Calculated properties

Within harmonic transition-state theory on optB88-vdW//rev-vdW-DF2, CH2CCN* → CH2CC* + N*, Al/Cu-terminated θ-CuAl2(101) (remark: the same calculation in rev-vdW-DF2 missed its lab check on barriers) is found to have a log10 of the forward rate constant in s⁻¹ (200 °C) of 5.8, a log10 of the forward rate constant in s⁻¹ (300 °C) of 7.0 and a log10 of the forward rate constant in s⁻¹ (400 °C) of 7.8.